Q: What does DFT-PBEsol give for Al2 Ga1 P3 (space group No. 156) (-3.6% biaxial strain parallel to (0001))?
A: The strain energy is 33.50 meV atom⁻¹ and the ⟨σ<sub>∥</sub>⟩ (tension positive) is -7.585 GPa.

Q: What does PET-OMat-S (machine-learned potential) give for Ag1 Ca1 Si2 Zn1 (space group No. 119) (-1.5% biaxial strain parallel to (001))?
A: The strain energy is 3.704 meV atom⁻¹ and the ⟨σ<sub>∥</sub>⟩ (tension positive) is -2.140 GPa.

Q: What does PET-OMat-S (machine-learned potential) give for RuRh2Pt (space group I-4m2) (+1.5% uniaxial strain along [001])?
A: The strain energy is 2.728 meV atom⁻¹ and the uniaxial stress (+ tensile, − compressive) is 4.065 GPa.

Q: What does DFT (r2SCAN) give for Br1 Cs3 F2 (space group No. 164) (-1.5% biaxial strain parallel to (10-10))?
A: The strain energy is 1.275 meV atom⁻¹ and the ⟨σ<sub>∥</sub>⟩ (tension positive) is -0.420 GPa.

Task: estimate the DFT-PBEsol result for I4 In1 K2 Na1 (space group No. 10) (+1.5% uniaxial deformation along [010]).
Answer: strain energy 0.326 meV atom⁻¹ and uniaxial stress (+ tensile, − compressive) 0.175 GPa

Q: What does PET-OMAD-S+D3(BJ) (machine-learned potential) give for ordered BaS<sub>0.25</sub>Se<sub>0.75</sub> (space group No. 65) (+2.4% biaxial (100) strain at constant perpendicular cell length)?
A: The strain energy is 11.27 meV atom⁻¹ and the ⟨σ<sub>∥</sub>⟩ (tension positive) is 2.158 GPa.

Q: What does DFT-PBEsol give for BaSrCa2P2O (space group I4mm) (+1% uniaxial strain along [001], other dimensions held)?
A: The strain energy is 0.689 meV atom⁻¹ and the uniaxial stress (+ tensile, − compressive) is 0.904 GPa.

Q: What does PET-OMAD-S (machine-learned potential) give for In3AlAs4 (space group P3m1) (-0.75% biaxial strain in the (0001) plane)?
A: The strain energy is 1.154 meV atom⁻¹ and the ⟨σ<sub>∥</sub>⟩ (tension positive) is -0.929 GPa.

Task: estimate the DFT-PBEsol result for Ba3Sb2O8 (space group R-3m) (+2.4% biaxial strain in the (0001) plane, other dimensions held).
Answer: strain energy 7.971 meV atom⁻¹ and ⟨σ<sub>∥</sub>⟩ (tension positive) 2.923 GPa

Q: What does SevenNet-0 (machine-learned potential) give for pyrite-type platinum diantimonide (space group No. 205) (-1.5% biaxial strain parallel to (001))?
A: The strain energy is 3.702 meV atom⁻¹ and the ⟨σ<sub>∥</sub>⟩ (tension positive) is -1.679 GPa.

Q: What does TM give for Ag2 Ba1 S2 Se2 Sn1 (space group No. 5) (-2% biaxial strain parallel to (001))?
A: The strain energy is 3.381 meV atom⁻¹ and the ⟨σ<sub>∥</sub>⟩ (tension positive) is -1.021 GPa.

Task: estimate the DFT-PBEsol result for ordered Mg<sub>0.6</sub>Zn<sub>0.4</sub>O (space group No. 12) (+1.5% biaxial (010) strain at constant perpendicular cell length).
Answer: strain energy 5.268 meV atom⁻¹ and ⟨σ<sub>∥</sub>⟩ (tension positive) 5.731 GPa

Task: estimate the DFT (r2SCAN) result for SiSn (space group P63mc) (+1% biaxial strain in the (0001) plane).
Answer: strain energy 2.526 meV atom⁻¹ and ⟨σ<sub>∥</sub>⟩ (tension positive) 1.461 GPa

Q: What does PET-OMAD-S (machine-learned potential) give for In1 Ir2 Y2 (space group No. 71) (+3% biaxial strain parallel to (100))?
A: The strain energy is 15.43 meV atom⁻¹ and the ⟨σ<sub>∥</sub>⟩ (tension positive) is 3.776 GPa.

Task: estimate the DFT (r2SCAN) result for As1 Au2 S4 Sb1 (space group No. 1) (-2% biaxial strain parallel to (010)).
Answer: strain energy 1.870 meV atom⁻¹ and ⟨σ<sub>∥</sub>⟩ (tension positive) -0.588 GPa

Q: What does DFT (r2SCAN) give for Rb2OsO2F4 (space group C2/m) (+0.75% shear strain between [010] and [100])?
A: The strain energy is 0.048 meV atom⁻¹ and the shear stress is 0.126 GPa.

Task: estimate the DFT-PBEsol result for Cu3 S3 Ta1 Te1 (space group No. 160) (sheared by +1.12% between the [0001] and [1-100] axes).
Answer: strain energy 0.293 meV atom⁻¹ and shear stress 0.396 GPa

Q: What does rigid-ion Morse (force field) give for post-perovskite calcium metastannate (+2% uniaxial deformation along [100])?
A: The strain energy is 4.521 meV atom⁻¹ and the uniaxial stress (+ tensile, − compressive) is 5.910 GPa.

Task: estimate the PBEsol+D3 result for cinnabar (mercury(II) sulfide) (space group No. 154) (+1.6% biaxial strain parallel to (11-20)).
Answer: strain energy 3.686 meV atom⁻¹ and ⟨σ<sub>∥</sub>⟩ (tension positive) 1.796 GPa

Task: estimate the DFT (r2SCAN) result for Bi1 Cu1 O1 Se1 (space group No. 129) (-1.5% biaxial strain parallel to (001)).
Answer: strain energy 3.825 meV atom⁻¹ and ⟨σ<sub>∥</sub>⟩ (tension positive) -2.415 GPa

Q: What does MACE-MPA-0+D3(BJ) (machine-learned potential) give for GdVO<sub>4</sub> (gadolinium orthovanadate) (space group No. 125) (-3% [110] uniaxial strain, lateral dimensions fixed)?
A: The strain energy is 7.049 meV atom⁻¹ and the uniaxial stress (+ tensile, − compressive) is -6.281 GPa.

Q: What does PET-OMAD-S (machine-learned potential) give for C6 Si4 Ta1 Ti1 (space group No. 156) (+1.2% biaxial strain parallel to (10-10))?
A: The strain energy is 4.405 meV atom⁻¹ and the ⟨σ<sub>∥</sub>⟩ (tension positive) is 5.042 GPa.

Task: estimate the DFT-PBEsol result for Ag3 As11 (space group No. 8) (+2% biaxial strain parallel to (001)).
Answer: strain energy 4.316 meV atom⁻¹

Q: What does SevenNet-l3i5 (machine-learned potential) give for ordered Ga<sub>0.25</sub>Al<sub>0.75</sub>Sb<sub>0.75</sub>As<sub>0.25</sub> (space group No. 25) (+1.5% biaxial strain parallel to (100))?
A: The strain energy is 3.436 meV atom⁻¹ and the ⟨σ<sub>∥</sub>⟩ (tension positive) is 1.270 GPa.